Computed values

| Compound | Space group | Functional | Remark | Alloy formation enthalpy from the C2/m parent compounds K2PuCl6 and Na2PuCl6 [meV per atom] |
|---|---|---|---|---|
| KNaPuCl6 | #8 | DFT-HSE06 | doubtful: it includes the strain energy of another functional's geometry | 10.85 |